First-principles data

DFT-HSE06 gives vanadium on the aluminum site in alpha-aluminium oxide (charge +1, spin 1/2, about C1 symmetry, nucleus: O with 3 Al at 1.87 to 2.00 Å and 1 V at 1.91 Å, 1.91 Å from the atom with the most spin) a Fermi contact hyperfine coupling a_iso of ¹⁷O of 1.47 MHz, an anisotropic part b of the ¹⁷O hyperfine interaction (A∥ = a_iso + 2b) of -6.09 MHz, a ¹⁷O CQ of 2.96 MHz, a η_EFG of 0.65, a ∫(ρ↑ − ρ↓) dV over the atom's Voronoi cell of 0.027 electrons and a p-orbital spin population in the atom's PAW sphere of 0.012 electrons. PBEsol on HSE06 geometries gives Al on Hf's site next to Y on Hf's site in HfO2 (Pca21) (charge -1, spin 1/2, about C1 symmetry, nucleus: O with 1 Al at 1.99 Å, 2 Hf at 2.06 to 2.19 Å and 1 O at 2.28 Å, 2.28 Å from the atom with the most spin) (remark: this charge is never the stable one; the electron may be partly the host's own) a Fermi contact hyperfine coupling a_iso of ¹⁷O of -36.8 MHz, an anisotropic part b of the ¹⁷O hyperfine interaction (A∥ = a_iso + 2b) of -47.0 MHz, a ¹⁷O CQ of -3.82 MHz and a ∫(ρ↑ − ρ↓) dV over the atom's Voronoi cell of 0.301 electrons. r2SCAN on HSE06 geometries predicts that a hafnium–nitrogen defect pair (Hf_Zr–N_O) in monoclinic zirconium oxide (P2₁/c) (charge +2, spin 1/2, on the O site with 3 Zr at a mean 2.09 Å, about C1 symmetry, nucleus: O with 1 Hf at 2.06 Å and 2 Zr at 2.08 to 2.13 Å, 2.71 Å from the atom with the most spin) (remark: in a test radical the isotropic part was over 25% off the all-electron value) has a Fermi contact hyperfine coupling a_iso of ¹⁷O of -10.1 MHz and an anisotropic part b of the ¹⁷O hyperfine interaction (A∥ = a_iso + 2b) of -5.06 MHz. DD-PBE0 on HSE06 geometries predicts that a tungsten–vacancy defect pair (W_Hf–Va_O) in hafnium zirconate (Pc) (polar orthorhombic phase, Hf and Zr in alternate (001) planes, charge 0, spin 1, on the O site with 2 Hf and 2 Zr at a mean 2.19 Å, about C1 symmetry, nucleus: O with 1 W at 2.07 Å, 1 Hf at 2.12 Å and 1 Zr at 2.12 Å, 2.07 Å from the atom with the most spin) has a Fermi contact hyperfine coupling a_iso of ¹⁷O of 1.81 MHz, an anisotropic part b of the ¹⁷O hyperfine interaction (A∥ = a_iso + 2b) of 2.15 MHz, a ¹⁷O CQ of 2.55 MHz and a ∫(ρ↑ − ρ↓) dV over the atom's Voronoi cell of 0.075 electrons.